First-principles data

ordered Mg0.25Zn0.75Se in P-43m, As_Se, chemically ordered alloy by DD-RSH-CAM (remark: a lower state may be missing; a charge may not be stable; a further charge may be stable; this method missed its lab check) => q_max (stable charge states) 5 e
ordered Ga0.875Al0.125As in F-43m, Si_i, chemically ordered alloy by r²SCAN with HSE06 band edges (remark: a further charge may be stable; a charge may not be stable; a lower state may be missing; the guest may have taken a host atom's site) => q_max (stable charge states) 4 e